Computed values

When ScIn₃O₆ (space group #148) is calculated with DFT-LDA (remark: doubtful: it includes the strain energy of another functional's geometry), the ΔE relative to the R3 configuration is -8.111 meV/atom.
When ordered In₁.₅Ga₀.₅O₃ (space group #148) (R3̄-type order, 12% pairs of dissimilar atoms) is calculated with SevenNet-0+D3(BJ) (machine-learned potential), the ΔE relative to the R3 configuration is 4.326 meV/atom.
We ran DFT (PBE) on Ga3AlO6 (space group R32) (R32 order with 50% unlike pairs) (remark: doubtful: it includes the strain energy of another functional's geometry) and found that its ΔE relative to the R3 configuration is 6.519 meV/atom.
We ran MACE-MPA-0 (machine-learned potential) on ordered Al₁.₅Ga₀.₅O₃ (space group #155) (R32-type order, 39% pairs of dissimilar atoms) and found that its ΔE relative to the R3 configuration is 7.847 meV/atom.
When Sc₂InGaO₆ (space group #155) (R32-type order, 0% pairs of dissimilar atoms) is calculated with SevenNet-0 (machine-learned potential), the ΔE relative to the R3 configuration is 0.083 meV/atom.